Computed values

Calculations on SnV2O4 [P1] with r²SCAN yield a net spin moment of 0.00 Bohr magnetons per atom. With r²SCAN, we obtain for orthorhombic vanadium nickel boride VNiB [Cmcm, no. 63] a crystallographic density Dx of 7.04 g cm⁻³, a formation energy ΔEcp relative to the most competing phases of 43 meV atom⁻¹, a cohesive energy of the solid of 5.75 eV atom⁻¹ and a DOS(EF) of 0.61 per eV per atom. Calculations on orthorhombic Ba₃AlO₃NHF [Pnma, no. 62] with HSE yield a theoretical energy band gap of 4.73 eV. Calculations on the (110) surface plane of cubic intermetallic Nb₃Re [Fm3̄m, no. 225] with r²SCAN yield a surface energy of 2.65 J/m2.